Calculated properties

Within optB88-vdW//rev-vdW-DF2, the reaction Ti(N(CH3)2)2Cl2* + H* → Ti(N(CH3)2)Cl2* + HN(CH3)2* on N/Ti-terminated TiN(100) (remark: this method puts whole depositions too far uphill) is found to have a Δ_rE for separately adsorbed species of 0.57 eV.